Q: What does G0W0@ωB97X-D3(BJ)//ωB97X-D3(BJ) give for gaseous AsH2(NEtMe) (name: (ethylmethylamino)arsine) (remark: not checked against measurements)?
A: The binding energy of occupied level 12 (counted from the highest, with levels of like energy grouped) is 20.7 eV, the binding energy of occupied level 13 (counted from the highest, with levels of like energy grouped) is 21.9 eV, the binding energy of occupied level 14 (counted from the highest, with levels of like energy grouped) is 24.0 eV and the binding energy of occupied level 15 (counted from the highest, with levels of like energy grouped) is 27.8 eV.